SiH2(NEt2)2 adsorbed on fluorinated monoclinic ZrO2(-111), with 18.0 F per nm², coverage 0.75 per nm², intact by RPBE-D3//r²SCAN+rVV10 (remark: not checked against measurements; the surface is metastable, as it has a lower form; a bond of the surface opens) → adsorption energy, negative when adsorption is favourable -0.89 eV
Si(100)-(2×1):H (one H per dimer atom), reaction Si-H* + SiH3(NSi2H6) → Si-NSi2H6* + SiH4 (ligand's swap with surface hydrogen), 1.18 nm² supercell by r²SCAN+rVV10 → μ<sub>after</sub> − μ<sub>before</sub> for the surface in this step (per cell, outward component, without any gaseous product) 0.05 e Å
SiCl<sub>4</sub> adsorbed on Mo(110)-(2×1)-O with 0.5 ML O in threefold hollows, adsorbed as the whole molecule, 0.89 per square nanometre by r²SCAN+rVV10 (remark: at best metastable, as a reacted form is lower in r2SCAN+rVV10) → energy cost of deforming the surface to its adsorbed geometry 0.00 eV, adsorbate distortion energy 0.01 eV, interaction energy (E<sub>int</sub>) of the distorted fragments, adsorbate and surface -0.56 eV, nonlocal vdW term of the adsorption energy -0.42 eV, ΔZPE_ads 0.01 eV, highest harmonic wavenumber of the adsorbate 621 cm⁻¹
dicobalt hexacarbonyl tert-butylacetylene adsorbed on β-Si3N4(0001) with 6.0 F and 6.0 NH per nm², coverage 0.67 per nm², intact by r²SCAN+rVV10 → closest-contact distance between adsorbate H and surface H atoms not bonded to each other 2.09 Å, largest Co-C bond length change upon adsorption 0.012 Å